formula; symmetry; system; theory; remark; result
amorphous InGaZnO4 of low density (4.75 g/cm³); -; "O vacancy (charge +1; the missing O was bonded to 2 In and 1 Ga; nearest metals Ga at 1.8 Å, In at 2.3 Å, In at 2.6 Å, Zn at 2.7 Å and Ga at 3.1 Å)"; HSE06 hybrid DFT; "not checked against measurements; a learned potential made the glass"; energy relative to the mean of the two neighbouring charge states (positive if this form is never stable) 0.81 eV
the reaction AlHCl* → AlH* + Cl* on Al/Ru-terminated RuAl(110); -; -; rev-vdW-DF2; this method puts whole depositions too far uphill; reaction energy (each species adsorbed separately) 0.63 eV
Sb-site-doped GaSb (F-43m) with 2.7×10²⁰ Te atoms per cm³ (1.56% of that sublattice); -; periodic doping with neutral atoms, cell held at the pristine r2SCAN+rVV10 size and shape; r2SCAN meta-GGA; the same calculation in HSE06 missed its lab check; change from spin-orbit coupling in the optical effective mass (undoped host with as many electrons in rigid bands) 1 %
polar Pca21 HfO₂ containing 6.25 Sr atoms per 100 cation sites and 3.12 compensating vacancies per 100 O sites (dopants successively filling adjacent cation sheets normal to [001]); -; Hf₃₀Sr₂O₆₂ cell, zero applied stress, homogeneous P reversal with polar → spacer and spacer → polar layer transformation; r2SCAN meta-GGA; not checked against measurements; "switching barrier 91.9 meV per formula unit; energy of the reversed state relative to the start, with the dopants left in place 56.9 meV per formula unit; spontaneous polarization (half the charge switched along c) 44.6 μC/cm²"
amorphous Ga₂O₃; -; Ga atom (bonded to 4 O at 1.84 to 1.90 Å), quenched sample no. 5, free of defects; r2SCAN with semicore states; "such values missed their lab check; a learned potential made the glass"; quadrupole coupling C_Q of ⁷¹Ga -23.0 MHz
H at an interstitial site in amorphous In-Sn oxide (In:Sn = 5:1 at. ratio); -; site-averaged; HSE06 (relaxed in HSE06); "a learned potential made the glass; not checked against measurements"; lowest single-hop barrier (charge +1, the proton moves to another O) 0.64 eV
amorphous InGaZnO₄ with an amorphous SiO₂ overlayer; -; "Ga atom (bonded to 4 O at 1.81 to 1.89 Å; 1.8 Å from the defect's centre; 4.4 Å into the amorphous InGaZnO4 from the interface) at a Ga vacancy with added 3 H (charge 0; 3.0 Å into the amorphous InGaZnO4 from the interface) in a stack"; r2SCAN ΔSCF on HSE06 geometries; "atoms' shifts narrowly missed their lab check; one small model of the interface; includes a wider rearrangement of the stack; an unsure alignment; atoms move off their sites"; core-level Ga 2p binding-energy shift (relative to the same atom without the defect) 0.38 eV
PH₃ adsorbed at the bare (001) face of monoclinic ZrO₂; -; non-dissociative adsorption, θ = 0.93 nm⁻²; ωB97M-V//r2SCAN+rVV10; "not checked against measurements; the surface is metastable, as it has a lower form"; adsorption energy (negative if bound) -0.86 eV
hexagonal ZnO; #186; wurtzite, uniaxial strain perpendicular to the (11-20) plane, in-plane lattice parameters fixed; r2SCAN meta-GGA; past the first instability in r2SCAN; lowest phonon frequency (over a small supercell's wavevectors without the translations, negative if imaginary, at 21% tensile strain) -0.85 THz
the reaction CH3CH2I* → CH3CHI* + H* on Mo(110) precovered with 2.3 (Cp) per nm²; -; 1.75 nm² cell; harmonic transition-state theory on RPBE//rev-vdW-DF2; "only an estimate, as no saddle converged; may be too fast, as any rise to the separated fragments isn't counted; a reactant or product has no intact minimum; further bonds break past the saddle"; "log10 of the forward rate constant in s⁻¹ (200 °C) 4.1; log10 of the forward rate constant in s⁻¹ (300 °C) 5.5; log10 of the forward rate constant in s⁻¹ (400 °C) 6.5"
w-AlN; -; B_Al-B_Al associate, charge +1, spin 1/2, about C1 symmetry, nucleus: N with 1 B at 1.66 Å and 3 Al at 1.93 to 1.95 Å, 2.49 Å from the atom with the most spin; DD-PBE0 on HSE06 geometries; -; "isotropic ¹⁴N hyperfine coupling a 15.6 MHz; axial ¹⁴N hyperfine coupling b (A∥ = a + 2b) 4.61 MHz; quadrupole coupling eQVzz/h of ¹⁴N 1.54 MHz; net spin on the atom (in its Voronoi cell) 0.085 electrons"
cubic Mo₃Al; #223; vacancy-mediated migration of In, on the Mo sublattice, in a pair with one Mo vacancy; PBEsol on r2SCAN geometries; not checked against measurements; solute-vacancy binding energy (positive if they attract) 1.64 eV